1. LiSmSn (space group P63mc): r²SCAN (remark: 4f moments left out) net magnetization 0.0 μB per atom
2. Hf4 N5 Na1 (space group Immm): r²SCAN shear modulus μ 167 GPa, modulus of elasticity 402 GPa